First-principles data

* SrLaMo2O6 (Imm2): r2SCAN largest atomic moment 1.16 μB, magnetisation 0.00 T, size of the spin polarisation at Fermi level 0.0 %, lead of parallel spins over the best other order -154 meV per magnetic atom
* MnV3(OH)12 (P1): r2SCAN+U+rVV10 largest atomic moment 4.08 μB, magnetisation 0.55 T, lead of parallel spins over the best other order 3 meV per magnetic atom
* Zr5Tl3 (I4/mcm): r2SCAN largest atomic moment 0.47 μB, magnetisation 0.18 T, size of the spin polarisation at Fermi level 2 %, lead of parallel spins over the best other order 12 meV per magnetic atom
* OsBr4 (Cmmm): r2SCAN largest atomic moment 1.12 μB, magnetisation 0.00 T, lead of parallel spins over the best other order -9 meV per magnetic atom
* Cs4Fe4O7F2 (P-3): PBE largest atomic moment 3.23 μB, magnetisation 0.00 T, lead of parallel spins over the best other order -645 meV per magnetic atom
* CoMoCl6 (P1): r2SCAN+U+rVV10 (remark: the magnetic order is undecided) largest atomic moment 2.65 μB, magnetisation 0.06 T, lead of parallel spins over the best other order -11 meV per magnetic atom
* Zr3NiC4 (Immm): r2SCAN largest atomic moment 0.35 μB, magnetisation 0.05 T, size of the spin polarisation at Fermi level 31 %, lead of parallel spins over the best other order 1 meV per magnetic atom
* NaCuFe2S4 (Pc): r2SCAN largest atomic moment 3.43 μB, magnetisation 0.00 T, lead of parallel spins over the best other order -482 meV per magnetic atom
* TiVF6 (P21/c): r2SCAN+U largest atomic moment 2.11 μB, magnetisation 0.31 T, lead of parallel spins over the best other order 5 meV per magnetic atom
* NiMo2O6 (P42/mnm): r2SCAN+U largest atomic moment 1.67 μB, magnetisation 0.00 T, lead of parallel spins over the best other order 15.2 meV per magnetic atom
* Cs2AgCrI6 (R-3m): r2SCAN+rVV10 largest atomic moment 3.20 μB, magnetisation 0.00 T, lead of parallel spins over the best other order -5 meV per magnetic atom
* K2CoPdF6 (Fm-3m): r2SCAN+U largest atomic moment 2.56 μB, magnetisation 0.08 T, lead of parallel spins over the best other order -155 meV per magnetic atom
* PdWF8 (Cmcm): r2SCAN+U+rVV10 largest atomic moment 1.35 μB, magnetisation 0.00 T, lead of parallel spins over the best other order -17.8 meV per magnetic atom
* lithium iron(III) oxide (I-42d): r2SCAN largest atomic moment 3.52 μB, magnetisation 0.00 T, lead of parallel spins over the best other order -410.5 meV per magnetic atom; vs experiment: LiFeO2 (tetragonal, I41/amd): ordered moment 4.5 μB (for Fe, 77 K)
* ZnNi3O4 (R-3m): r2SCAN largest atomic moment 1.60 μB, magnetisation 0.00 T, lead of parallel spins over the best other order -116 meV per magnetic atom
* MnTcBr6 (P312): r2SCAN+U+rVV10 largest atomic moment 4.50 μB, magnetisation 0.00 T, lead of parallel spins over the best other order -20 meV per magnetic atom
* Rb2HgF6 (I4/mmm): r2SCAN largest atomic moment 0.57 μB, magnetisation 0.00 T, lead of parallel spins over the best other order -26.2 meV per magnetic atom
* MnRuP (P4/nmm): r2SCAN+rVV10 largest atomic moment 3.76 μB, magnetisation 0.00 T, size of the spin polarisation at Fermi level 0.0 %, lead of parallel spins over the best other order -131 meV per magnetic atom
* MnVF8 (C2/m): r2SCAN+U (remark: the magnetic order is undecided) largest atomic moment 3.15 μB, magnetisation 0.37 T, lead of parallel spins over the best other order 0.0 meV per magnetic atom
* CaCuO2 (Cmcm): r2SCAN largest atomic moment 0.51 μB, magnetisation 0.00 T, lead of parallel spins over the best other order -101 meV per magnetic atom; vs experiment: CaCuO2 (P4/mmm): ordered moment 0.51 μB (for Cu)
* BaCoF6 (R-3m): r2SCAN largest atomic moment 0.81 μB, magnetisation 0.00 T, lead of parallel spins over the best other order -1 meV per magnetic atom
* MnMoCl6 (R-3): r2SCAN+rVV10 largest atomic moment 4.36 μB, magnetisation 0.20 T, size of the spin polarisation at Fermi level 100 %
* CeYb4O5 (I4/m): r2SCAN largest atomic moment 0.89 μB, magnetisation 0.09 T, size of the spin polarisation at Fermi level 14 %, lead of parallel spins over the best other order -4 meV per magnetic atom
* Ag3NiF6 (P21/c): r2SCAN+U largest atomic moment 1.74 μB, magnetisation 0.00 T, lead of parallel spins over the best other order -29 meV per magnetic atom
* CuCo(SeO3)2 (P21/c): r2SCAN+U (remark: the magnetic order is undecided) largest atomic moment 2.55 μB, magnetisation 0.20 T, lead of parallel spins over the best other order -6.9 meV per magnetic atom
* Mn6Ru2Au (I4/mmm): r2SCAN largest atomic moment 3.86 μB, magnetisation 0.00 T, size of the spin polarisation at Fermi level 0.0 %, lead of parallel spins over the best other order -324 meV per magnetic atom
* Li2FeCrO4 (Imma): PBE largest atomic moment 3.63 μB, magnetisation 0.00 T, lead of parallel spins over the best other order -64 meV per magnetic atom
* Sr3FeAlO7 (I4mm): r2SCAN largest atomic moment 2.67 μB, magnetisation 0.30 T, size of the spin polarisation at Fermi level 58 %, lead of parallel spins over the best other order 6 meV per magnetic atom
* La3CoO6 (Cmc21): r2SCAN+U largest atomic moment 2.78 μB, magnetisation 0.29 T, lead of parallel spins over the best other order 1 meV per magnetic atom
* Li3V2O5 (C2/m): r2SCAN+U largest atomic moment 1.44 μB, magnetisation 0.00 T, lead of parallel spins over the best other order -38 meV per magnetic atom
* WReCo3Ni3 (P-6m2): r2SCAN largest atomic moment 1.40 μB, magnetisation 0.00 T, size of the spin polarisation at Fermi level 0.0 %, lead of parallel spins over the best other order -51 meV per magnetic atom
* Ca4LaC2 (I4/mmm): r2SCAN largest atomic moment 0.05 μB, magnetisation 0.05 T, size of the spin polarisation at Fermi level 23 %, lead of parallel spins over the best other order 32.4 meV per magnetic atom